Mg3ZnHg2O6 (C2); HSE06 (remark: doubtful: it includes the strain energy of another functional's geometry); energy of mixing ΔE<sub>mix</sub> (reference states: MgZnO<sub>2</sub> and MgHgO<sub>2</sub>, both in space group P-4m2): 8.876 meV/atom